First-principles data

## CuFe₂Ge₂N₅ in C2
PBE0 results
PBE0 band gap: 3.13 eV